DFT results

Q: What does DFT-r2SCAN give for a neutral V<sub>Sr</sub> center in Ba<sub>3</sub>SrPt<sub>3</sub> [R-3, rhombohedral] (28-atom cell, from the pure elements)?
A: The defect formation energy is 2.10 eV.

Task: estimate the DFT-r2SCAN result for a (10-10) film of Zr3Mn3Ge2Si (about 11 Å thick (on the ordered crystal's own axes), with Ga for the outermost Ge).
Answer: magnetic moment per atom 0.85 μB/atom

Q: What does DFT-PBEsol give for a Sb<sub>Ge</sub> center in YGe [Pnma, orthorhombic] (1 in 16)?
A: The electronic DOS in a window of about ±0.4 eV centered on the Fermi energy is 0.482 states/eV per atom.

Task: estimate the WC result for the (100) surface of Ba2HgSbBi [Cmc21] (9.8 Å film).
Answer: EA 2.99 eV

Task: estimate the DFT-PBEsol result for a Sb<sub>Mg</sub> center in MgLaNO [Pca2<sub>1</sub>, orthorhombic] (1 in 8) (remark: doubtful).
Answer: net magnetic moment of the simulation cell (spin only) 0.329 μ_B and highest spin magnetic moment among all atomic sites 0.018 μ_B

Task: estimate the DFT-PBEsol result for KSmS2 [R-3m].
Answer: magnetic moment per atom 1.25 μB/atom

Task: estimate the DFT (LDA) result for SnTaNbO<sub>6</sub> [Cm, monoclinic] (remark: doubtful).
Answer: direction-averaged hole mass m<sub>h</sub> (harmonic mean) 2.587 m_e

Q: What does DFT-HSE06 give for the (11-20) surface of CaYS2 [P63/mmc] (3.9 Å film)?
A: The theoretical E<sub>g</sub> is 0.00 eV.

Q: What does DFT-HSE06 give for a (10-10) slab of TiNbGe [P-62m, hexagonal] (5.9 Å film)?
A: The electronic DOS in a window of about ±0.2 eV centered on the Fermi energy is 0.891 states/eV per atom.

Q: What does r2SCAN+rVV10 give for a Cd<sub>Ga</sub> center in a sheet of HgGaTeI (1 in 9) (remark: doubtful)?
A: The ionization energy is 5.49 eV.

Q: What does DFT-r2SCAN give for the (010) surface of HfIn2 [Cmmm] (20.2 Å film)?
A: The work function φ is 3.92 eV.

Task: estimate the DFT-PBEsol result for a neutral Ge<sub>i</sub> center in GeSi<sub>4</sub>C<sub>2</sub> [Cm, monoclinic] (42-atom cell) (remark: doubtful: the cell isn't fully relaxed).
Answer: electronic DOS in a window of about ±0.4 eV centered on the Fermi energy 0.203 states/eV per atom

Q: What does DFT-r2SCAN give for Mg2Cd3SeSTe3 [C2221, #20]?
A: The electron effective mass m* is 0.17 m_e.

Q: What does DFT-r2SCAN give for a neutral V<sub>Sb</sub> center (site 2 of 5) in In<sub>5</sub>GaPSb<sub>5</sub> [Cm, monoclinic] (36-atom cell)?
A: The mean radial displacement of the defect's first coordination shell (positive outward) is -0.199 Å and the greatest distance moved by any host atom is 0.713 Å.

Task: estimate the rev-vdW-DF2 result for SbSe<sub>2</sub> [C2/m, monoclinic].
Answer: direction-averaged hole mass m<sub>h</sub> (harmonic mean) 0.300 m_e

Q: What does r2SCAN+SOC give for a K<sub>Sr</sub> center in ordered Ba<sub>0.5</sub>Sr<sub>0.5</sub>Al<sub>2</sub> [F-43m, cubic] (1 in 4)?
A: The electronic DOS in a window of about ±0.4 eV centered on the Fermi energy is 0.486 states/eV per atom.

Task: estimate the DFT-r2SCAN result for a Si<sub>Al</sub> center in Ti<sub>3</sub>Ir<sub>2</sub>NiAl<sub>3</sub> [P-62m, hexagonal] (1 in 9).
Answer: electronic DOS in a window of about ±0.4 eV centered on the Fermi energy 0.350 states/eV per atom

Task: estimate the DFT-r2SCAN result for La3YNi14 [R3m].
Answer: ΔH<sub>f</sub> -0.27 eV per atom

Task: estimate the optB86b-vdW result for a (100) slab of Zr<sub>2</sub>Rh<sub>2</sub>Au [P4/mbm, tetragonal] (7.3 Å film) (remark: doubtful: the cells may differ in a second way, such as a distortion that only some of them made, so their differences needn't come from the stated change).
Answer: electronic DOS in a window of about ±0.2 eV centered on the Fermi energy 0.744 states/eV per atom

Task: estimate the DFT-r2SCAN result for a (101) slab of Ag<sub>3</sub>Cu<sub>2</sub> [P4/nmm, tetragonal] (11.2 Å film).
Answer: theoretical E<sub>g</sub> 0.00 eV

Task: estimate the DFT-r2SCAN result for ordered In<sub>0.5</sub>Ga<sub>0.5</sub>S [P2<sub>1</sub>/m, monoclinic].
Answer: theoretical minimum vertical band gap 1.575 eV

Task: estimate the PBEsol+DMFT result for Ti substituting for Co in hcp Co [P63/mmc] (4.17% Ti).
Answer: max. long-lived d moment (PM state) 0.663 μ_B and highest instantaneous on-site magnetic moment of the d electrons 1.615 μ_B

Q: What does DFT-r2SCAN give for a Cd<sub>Mo</sub> center in beta-molybdenum diboride (1 in 8)?
A: The lattice parameter a is 3.026 Å, the lattice parameter c is 21.22 Å, the avg. dopant–NN distance (10 neighbors) is 2.467 Å and the volumetric strain based on volume per atom is 2.506 %.

Task: estimate the DFT-PBEsol result for a (010) slab of MnPt<sub>2</sub>Zn<sub>8</sub> [Immm, orthorhombic] (3.5 Å film) (remark: not the ground state).
Answer: magnetic moment per atom 0.37 μB/atom

Task: estimate the DFT-PBEsol result for a (110)-cut slab of Sr<sub>4</sub>Mg<sub>3</sub>Ag (about 11 Å thick (on the ordered crystal's own axes)).
Answer: work function φ 2.79 eV

Q: What does SOGGA give for a (110) slab of Nb<sub>5</sub>Te<sub>4</sub> [I4/m, tetragonal] (21.8 Å film)?
A: The electronic DOS in a window of about ±0.2 eV centered on the Fermi energy is 0.608 states/eV per atom.

Task: estimate the optB88-vdW result for a neutral Rh<sub>Hf</sub> center in YHf<sub>2</sub>Rh<sub>3</sub> [P4/mmm, tetragonal] (24-atom cell).
Answer: electronic DOS in a window of about ±0.4 eV centered on the Fermi energy 0.724 states/eV per atom

Task: estimate the r2SCAN+D3(BJ) result for a neutral Te vacancy in Li3HTeO4 [P21/m] (36-atom cell).
Answer: theoretical widest DOS gap near the Fermi level E<sub>F</sub> 1.780 eV and theoretical energy separation between the highest filled and lowest empty states 1.780 eV

Task: estimate the DFT-r2SCAN result for a (010) slab of Sc<sub>6</sub>Sb<sub>3</sub>AsSe<sub>2</sub> [C2/m, monoclinic] (5.9 Å film).
Answer: surface energy per unit area 1.02 J/m2

Q: What does WC give for Hf substituting for Zr (13-fold site) in Zr6CoSn2 [P-62m] (1 in 18) (remark: doubtful: it includes the strain energy of another functional's geometry)?
A: The substitutional energy is 0.21 eV.

Task: estimate the GW (G0W0 from r2SCAN) result for V substituting for Ti in CsNaTiO3 [Cmcm] (1 in 8).
Answer: theoretical widest DOS gap near the Fermi level E<sub>F</sub> 3.301 eV and theoretical energy separation between the highest filled and lowest empty states 3.301 eV

Task: estimate the DFT-PBEsol result for ordered Si<sub>0.25</sub>Ge<sub>0.75</sub>C [Cm, monoclinic].
Answer: average volume per atom 11.5 A^3/atom